First-principles data

TlBiCu2Cl6 (space group R-3) | r2SCAN+rVV10 | calculated least direct gap with spin-orbit coupling: 1.35 eV
Au$_3$ZrTe$_4$ (space group P-43m) | r2SCAN+rVV10 | mean Bader basin volume (Au): 27.1 Å³ | mean Bader basin volume (Zr): 14.9 Å³ | mean Bader basin volume (Te): 34.6 Å³
Sc$_8$CO$_3$N$_4$ (space group R-3m) | r2SCAN meta-GGA | unscreened plasma energy of free electrons: 4.42 eV | least unscreened plasma energy over polarisations: 4.36 eV | lowest plasmon: 1.65 eV | width of clear window above plasmon: 0.24 eV | sunlight absorbed by an opaque piece: 55 % | daylight through a 10 nm film: 72 %
GdSiO$_3$(OH) (space group P2$_1$/c) | r2SCAN meta-GGA | electrons per atom (filled shells, Gd 5d): 1.1 | band centre from the valence band top (filled shells, Gd 5d): -2.87 eV | electrons per atom (filled shells, Gd 4f): 7.1 | band centre from the valence band top (filled shells, Gd 4f): -2.19 eV | electrons per atom (filled shells, H 1s): 0.3 | band centre from the valence band top (filled shells, H 1s): -7.17 eV